With GGA-PBEsol, we obtain for Ti₄Fe (space group I4/m) (biaxially strained by +1.6% in the (001) plane) (remark: without LO-TO splitting) a highest zone-center phonon frequency of 270 cm⁻¹. Calculations on Ta₄Zr (space group P1̄) with r2SCAN meta-GGA yield a computed band gap of 0.00 eV.